{"compound": "MgCdHg2Se4", "space_group": "P3m1", "system": "P3m1 order with 10% unlike pairs", "method": "hybrid DFT (HSE06)", "energy difference ΔE with respect to the P3m1 arrangement having 20% dissimilar-atom pairs [meV/atom]": -0.631}